DFT results

formula & symmetry & case & theory & remark & result \\
\hline
LiFeHfSnO6 & R3 & on the lattice of LiFeHfTiO6 & PBEsol & - & largest atomic spin magnetic moment 3.980 Bohr magnetons \\
Ga$_2$Ba$_2$O$_5$ & Ima2 & in the unit cell of Ba$_2$In$_2$O$_5$ & PBEsol & doubtful & m$_h$* (harmonic average over directions) 2.311 m_e \\